crystal; symmetry; theory; remark; result
NaAlSeS; Pna21, no. 33; r2SCAN+rVV10; without LO-TO splitting; highest phonon wavenumber at q = 0 (without LO–TO splitting) 484 cm-1
LiNbO3-type ZnSnO3; -; HSE06; -; assured DOS mass md* for holes from HSE06 7.97 m₀
KSn2S4; C2/m, no. 12; r2SCAN; -; V/N 27.4 Å³ per atom
CaLa2B10O19; C2, no. 5; at 0 K, r2SCAN; -; "maximum rij^S 1.60 pm/V; maximum clamped n³r/ε (ε along the applied field) 0.96 pm/V; n³r^S in the optimum orientation 8.0 pm/V"
Zr2P3S; P4mm; isotropic Eliashberg theory in PBEsol; -; Tc (isotropic Migdal–Eliashberg) 1.6 K
(HF)(NF3); P21, no. 4; rev-vdW-DF2; -; V/N 13.7 Å³ per atom
CsZn2AsTe; I4mm, no. 107; r2SCAN; -; V/N 28.7 Å³ per atom
HfAl7; P4/mmm, no. 123; r2SCAN+rVV10; -; "crystal density 4.66 g/cm3; signed distance to the hull of all other phases (positive above) 28 meV/atom; energy of cohesion 4.30 eV per atom; DOS at EF 0.39 per eV per atom"
NaInS2; R-3m, no. 166; r2SCAN, fully quasi-harmonic; -; fully quasi-harmonic mean linear thermal expansivity at room temperature computed with r2SCAN 20.5 ppm/K
YAu2ScO4; P2/m, no. 10; r2SCAN+rVV10; -; E_f -2.44 eV per atom
Zr5Ga3; P63/mcm; r2SCAN; -; "average interband ε2 from 800 to 2500 nm 31.1; ⟨σ_abs⟩/V over the 700–1350 nm band for a small sphere in H₂O 4.5 μm² per μm³; ⟨σ_abs⟩/V over the 400–700 nm band for a small sphere in H₂O 16.0 μm² per μm³"
K2LiAlH6; Fm-3m, no. 225; the Bethe-Salpeter equation for an X-ray absorption spectrum (on r2SCAN's bands); -; Bethe–Salpeter Li 1s photoabsorption cross section at the lowest-energy peak 13 Mb
RbZnAs; P4/nmm, no. 129; r2SCAN+rVV10; -; "crystal density 4.91 g/cm3; energy of cohesion 2.39 eV per atom"
ScMo2B6; R-3m, no. 166; r2SCAN; -; "crystal density 6.17 g/cm3; energy of cohesion 6.43 eV per atom; DOS at EF 0.325 per eV per atom"
Cu2ZrBr6; R-3, no. 148; r2SCAN+rVV10; -; "m*_DOS,e 6.45 m₀; lightest principal electron mass 1.34 m₀; maximum directional electron effective mass 24.62 m₀; splitting between the lowest and next conduction bands at the conduction band minimum 0.26 eV; hole density-of-states effective mass 6.47 m₀; hole effective mass in the lightest direction 1.67 m₀"
half-Heusler TiIrSb; F-43m; r2SCAN; -; low-frequency dielectric constant 24.3
KSnF3; R3c, no. 161; HSE06; -; computed electronic band gap 4.92 eV
KHCO3; P1; r2SCAN; -; "shear modulus 11.4 GPa; Young's modulus 29.6 GPa"
YbNi2Al3; P6/mmm, no. 191; PBEsol; -; PBEsol bandgap without the f bands for the valence state in the Hubbard-I approximation 0.0 eV
Ba3Mg3CuHg2; P-62m, no. 189; PBEsol; -; "PBEsol orientation-averaged coefficient of linear thermal expansion α at room temperature in the full quasiharmonic approximation 28.5 ppm/K; fraction of the positive expansion contribution compensated by NTE modes (mode Grüneisen parameter γi < 0) at room temperature, calculated with PBEsol 1 %"
Sr2Ga2S; R-3m, no. 166; r2SCAN; -; E_f -1.32 eV per atom
AgScS2; R-3m, no. 166; r2SCAN; without LO-TO splitting; highest phonon wavenumber at q = 0 (without LO–TO splitting) 303 cm-1
TiGeTe6; C2/m; r2SCAN+rVV10; -; "m*_DOS,e 0.59 m₀; lightest principal electron mass 0.20 m₀; maximum directional electron effective mass 1.10 m₀; splitting between the lowest and next conduction bands at the conduction band minimum 0.49 eV; hole density-of-states effective mass 1.58 m₀; hole effective mass in the lightest direction 0.19 m₀"
Hf3GeO8; I-42m; r2SCAN; -; V/N 10.8 Å³ per atom